crystal  symmetry  system  theory  remark  result
bare rutile GeO2(110)  -  ordered monolayer of the phosphonic acid C18H39O3P (R-PO(OH)2 → RPO3H* + H*, R = octadecyl, H* on a surface anion), 4.2 molecules per nm², 3 per cell  r2SCAN+rVV10 on rev-vdW-DF2 geometries  not checked against measurements; sensitive to the slab's thickness; not every molecule is bonded to the surface; protons moved, so the layer isn't quite the equation's product  monolayer formation energy per molecule from the uncoated substrate and the vapor (negative values favorable) -4.18 eV
gas-phase reaction In(CH3)Cl2 + HCl → InCl3 + CH4  -  -  transition-state theory with Eckart tunneling on ωB97M-V//ωB97X-D3(BJ)  this method missed its lab check on rates  common logarithm of the high-pressure limiting rate coefficient in cm³ molecule⁻¹ s⁻¹ at 100 °C -21.5; common logarithm of the high-pressure limiting rate coefficient in cm³ molecule⁻¹ s⁻¹ at 200 °C -19.9; common logarithm of the high-pressure limiting rate coefficient in cm³ molecule⁻¹ s⁻¹ at 300 °C -18.7; common logarithm of the high-pressure limiting rate coefficient in cm³ molecule⁻¹ s⁻¹ at 400 °C -17.9
β-phase Si3N4(0001) at coverages of 6.0 NH2 nm⁻² and 6.0 NH nm⁻²  -  reaction N-H* + AlBr3 → N-AlBr2* + HBr (first ligand exchange), cell area 1.50 nm²  HSE06-D3(BJ)//r2SCAN+rVV10 with a ωB97M-V cluster correction  not checked against measurements  energy of adsorption of the unreacted species (exothermic taken as negative) -2.50 eV; energy of the separated products relative to the separated reactants -0.76 eV; reaction energy ΔE from non-interacting reactants to adsorbed products, desorption not included -1.15 eV; energy cost of releasing the product molecule from the surface into the gas phase 0.39 eV
rock-salt magnesium oxide  -  Pd dopant on a Mg site, total magnetization (μB): 1 for q = -1, 0 for q = -2  DD-r2SCAN + one-dimensional multiphonon theory with HSE06 coupling  depends on where the coupling is taken; such values missed their lab check badly, and real capture can be far faster  σ_n(T = 300 K) for direct multiphonon capture of an electron at a defect of charge -1 1.9e-17 cm²
the aqueous cleavage of the Si-N bond of SiF3-NHSiH3 (a cluster model of silicon nitride) by H3PO4  -  6 further explicit waters, etchant at 1 mol/L, associative path  LC-ωPBE-D3(BJ)/SMD//B3LYP-D4  this method missed its lab check; ωB97M-V's Si-N barriers are far below those from measured etch rates  Gibbs free energy barrier at 25 °C (largest rise from the reactants or any preceding minimum) 45.7 kJ/mol; log10(k_Eyring/s⁻¹) per bond at 25 °C with 1 mol/L etchant 4.8
hexagonal lanthanum oxide  P-3m1  pair made of H in an interstitial position and a Sr dopant on a La site, charge -1, spin 1/2, about Cs symmetry, nucleus: O with 4 La at 2.34 to 2.45 Å and 1 H at 2.50 Å, 2.5 Å from the atom with the most spin, mean of 3 alike  PBEsol on HSE06 geometries  this charge is never the stable one  ¹⁷O A_iso -7.00 MHz; ¹⁷O anisotropic HFCC A_aniso (A∥ = A_iso + 2A_aniso) -9.05 MHz; e²qQ/h for ¹⁷O -0.48 MHz; local spin population from Voronoi analysis 0.055 electrons
amorphous oxide of Ga and Zn in the atomic ratio 1:1  -  O atom (bonded to 2 Ga and 2 Zn at 1.85 to 2.15 Å) (the lower in coupling of 2 such), pristine structure from quench run 3  r2SCAN meta-GGA  such values missed their lab check; a learned potential made the glass  ¹⁷O QCC (C_Q) -2.74 MHz; electric field gradient asymmetry parameter 0.27
Si-Si scission by OH⁻(aq) (Si model cluster: Si(SiH3)2(OH)-SiH3)  -  extra explicit waters: 4, etchant: 1 M, mechanism: associative  LC-ωPBE-D3(BJ)/SMD//B3LYP-D4  this method missed its lab check  Gibbs free energy change from the separated reactants to the product complex at 25 °C -90.4 kJ/mol